Calculated properties

## LiCd2InSe4 (Cm)
r²SCAN results
density: 4.98 g/cc
energy above the convex hull of competing phases: 17 meV atom⁻¹
cohesive energy per atom: 2.92 eV/atom

## orthorhombic CaAg10Al2 (#69)
r²SCAN results
volume: 18 Å^3/atom

## monoclinic Al10Si2O19 (#6)
DD-r²SCANH results
offset of the lowest direct gap above the band gap computed with DD-r²SCANH: 0.01 eV

## InTa3O9 (P21/m)
derived from a search for surface states (r²SCAN) results
semilocal Eg(surface)/Eg(bulk): 82 %

## MgSc2S4 (Fd-3m)
r²SCAN results
density: 2.66 g/cc
energy above the convex hull of competing phases: -15 meV atom⁻¹
cohesive energy per atom: 5.13 eV/atom

## Ta18PdGe11 (C2)
r²SCAN results
E_f: -0.3 eV/atom

## Mg2Rh3In (Cmmm), (100) surface
r²SCAN results
work function φ: 4.4 eV

## tetragonal Cu2PS4(112) surface (#82)
the study of adsorption in HSE06 (starting from r²SCAN's structures) results
adsorption energy E_ads of S at the HSE06 level: -0.16 eV